DFT results

HSE06 hybrid DFT predicts that interstitial C in a stack of monoclinic HfO2(010) between TiN(001) electrodes with 7.5 more O per nm² (0.7 Å from the electrode's outer plane at interface 1, 9.4×10¹³ per cm²) (remark: one site in one model; another form of the defect shifts it differently; only its sign was checked against measurements) has a change in electron barrier height, ΔΦ_B,n (positive = higher EWF) of 0.00 eV.